| crystal | case | theory | d_avg of the bonds involved in the stretching mode [Å] |
|---|---|---|---|
| OH-terminated α-cristobalite SiO2(101) with 4.9 single Si-OH groups per nm² | band of the Si-O stretch of OH bonded to Si (mixed with the bend of OH bonded to Si; motion of the slab's own bonds; 5 modes per cell) at the reacting site before the step O-SiMe3* + Sn(NMe2)4 → O-Sn(NMe2)3* + SiMe3(NMe2) (earlier: SiMe3(NMe2) binds at O-H and loses NMe2 as HNMe2), A_cell = 1.6 nm² | PBEsol | 1.641 |